α-cristobalite SiO2(101) with 4.9 single silanols per nm², O atom (in C2H8NOSi; bonded to H and Si; accepting an H bond from O, donating an H bond to O) of the adsorbed product of the step O-SiH(NMe2)2* + H2O → O-SiH(NMe2)(OH)* + HNMe2 (earlier: SiH(NMe2)3 binds at O-H and loses NMe2 as HNMe2), coverage 0.61 per nm² by PBEsol ΔSCF on r2SCAN+rVV10 geometries (remark: its lab check passed, but had no case like this; the product may have lower forms) -> O 1s core ionization energy (relative to the vacuum level of the surface with no adsorbate, calibrated using one experimental peak) 538.34 eV, O 1s BE shift from the substrate signal 0.40 eV